| Formula | Space group | System | Method | E_surf [J m⁻²] |
|---|---|---|---|---|
| IrCs2Cl4Br2 | I4/mmm | (100) slab, 7.4 Å film | CHGNet 0.3.0 (machine-learned potential) | 0.1 |
| magnesium carbodiimide (MgCN2) | Pnma | (010) slab, 6.5 Å film | PBEsol | 0.7 |